DFT results

Calculations on the (100) surface plane of Y2Pt2In3 in No. 12 (t_film = 9.5 Å) with PBEsol yield a N(E) within ~0.2 eV of E_F of 0.640 states/eV per atom.
Calculations on Hg2ZnSTe2 in No. 8 with r2SCAN+D4 yield a formation enthalpy of -0.32 eV per atom.
With r2SCAN+rVV10, we obtain for the (10-10) surface plane of TaNi3 in No. 194 (t_film = 8.8 Å) an electron work function of 4.73 eV.
With PBEsol, we obtain for CaMg6Pr in P-6m2 a volume per atom of 26.1 Å3/atom.
Calculations on neutral v(Pt) (next to 5 Pt, 4 Sc and 3 Si) in Sc3Pt7Si4 in No. 2 (28-atom supercell, referenced to the pure elements) with r2SCAN-L (remark: doubtful: it includes the strain energy of another functional's geometry) yield a defect formation enthalpy ΔH_f of 1.76 eV.
Calculations on HgMg2Zn2SeTe4 in Cm with PBEsol yield a mixing energy relative to HgZn4SeTe4 and HgMg4SeTe4 in the R3m structure of 10.04 meV atom⁻¹.
With TM, we obtain for Cs2Fe4SbP3 in No. 38 a N(E) within ~0.4 eV of E_F of 0.982 states/eV per atom.
With HSE06, we obtain for the (110) surface plane of NaCaP in No. 216 (t_film = 9.5 Å) an ionization potential of 4.20 eV.